First-principles data

- Y8SiBi3Te4 [R-3m, No. 166], Y_Te^0 (site 1 of 2), 32 atoms per supercell: DFT-r2SCAN D(E) averaged from about 0.4 eV below to about 0.4 eV above EF 0.456 states/eV per atom